formula  symmetry  method  remark  result
ordered Hf0.5Zr1.5S3  C2/m, #12  DFT (r2SCAN)  metallic, and in good metals electrons carry most of the heat  K/G 1.66; compressional wave velocity 5.43 km s⁻¹; S-wave velocity V_S 3.14 km s⁻¹; v_m 3.49 km s⁻¹; Debye temperature 381 K; lower limit of lattice thermal conductivity 0.88 W m⁻¹ K⁻¹
CaMg4Si3  P4/mmm  DFT (r2SCAN)  -  average volume per atom 21 Å³ per atom
ordered NaSe0.75S0.25  P3m1, #156  r²SCAN + SOC  -  spin-orbit-induced spin splitting in the valence band 0.00 meV; conduction-band spin splitting 0.00 meV; conduction-band spin-splitting constant α 0.09 eV Å
CsRbPdS2 (cesium rubidium palladium sulfide)  Imm2, #44  r²SCAN+rVV10  -  E(VB) − E(VB−1) 0.59 eV
Rb4Pa3NpS12 (rubidium protactinium neptunium sulfide)  Im-3m, #229  r²SCAN+rVV10  -  net magnetization 0.020 T
Pd2PtSe4 (palladium platinum selenide)  Imma, #74  DFT (r2SCAN)  -  plasma energy ħω_p 2.18 eV; rms Fermi velocity ⟨v_F²⟩^(1/2) 3.33 ×10⁵ m/s; ρλ 36.4 ×10⁻¹⁶ Ω m²; smallest principal plasma frequency 2.09 eV; highest plasma frequency ω_p in any direction 2.31 eV; figure of merit ρλ along the optimal transport axis 32.9 ×10⁻¹⁶ Ω m²
RbKAgAs (rubidium potassium silver arsenide)  Ama2, #40  r²SCAN+rVV10  -  electron effective mass along the a axis 0.22 m₀; electron effective mass along c 0.63 m₀; effective mass of electrons along the crystallographic b axis 1.1 m₀
KNb2Cl11 (potassium niobium chloride)  P-1, #2  r²SCAN+rVV10  -  mean Bader charge on potassium atoms 0.88 e; mean Bader charge on niobium atoms 2.44 e; mean Bader charge on chlorine atoms -0.52 e
ScTi2S4 (scandium titanium sulfide)  C2/m, #12  DFT (r2SCAN)  -  modulus of the titanium nuclear quadrupole coupling e²Qq/h 17.1 MHz; highest pure quadrupole resonance frequency of titanium 3.67 MHz
Ag2O3  Fdd2  DFT (r2SCAN)  -  n-type DOS effective mass 2.4 m₀; N_c at 300 K 9.4e+19 cm^-3; energy separation between the two lowest conduction bands 0.43 eV; m_h 4.1 m₀; valence-band density-of-states effective mass 6.2 m₀; effective valence band density of states (300 K) 3.8e+20 cm^-3
Hf4AuZn  P4/mmm  DFT (r2SCAN)  -  resistivity–mean free path product along the worst axis 26.9 ×10⁻¹⁶ Ω m²
Mg-Rh-Ga compound Mg3RhGa  Pmmn, #59  DFT (r2SCAN)  -  EFG V_zz (Rh) 2.90 ×10²¹ V/m²; Rh-site field-gradient asymmetry parameter 0.86; EFG V_zz (Ga) -8.80 ×10²¹ V/m²; Ga-site field-gradient asymmetry parameter 0.83; modulus of the gallium nuclear quadrupole coupling e²Qq/h 36.4 MHz; highest pure quadrupole resonance frequency of gallium 20.2 MHz
Ir-Ga compound IrGa5  I4/mcm, #140  DFT (r2SCAN)  -  ε_2^inter(0.5 eV) 49; ε_2^inter(0.75 eV) 31; ε_2^inter(1 eV) 25; ε_2^inter(1.25 eV) 18; ε_2^inter(1.5 eV) 19; ε_2^inter(2 eV) 18
K5NpO5 (potassium neptunium oxide)  C2, #5  DFT (r2SCAN)  -  effective mass of electrons along the crystallographic b axis 0.64 m₀; effective mass of electrons at an angle of 4° to the crystallographic c axis 1.5 m₀; m_e* (4° from a*) 1.9 m₀
Au2F (gold fluoride)  P4/nmm, #129  DFT (r2SCAN)  -  closest Au–F contact distance 2.14 Å
TlMnRuO6 (thallium manganese ruthenium oxide)  P312, #149  DFT (r2SCAN)  -  mean local plus induced spin moment per Mn atom 2.91 Bohr magnetons; mean local plus induced spin moment per Ru atom 2.73 Bohr magnetons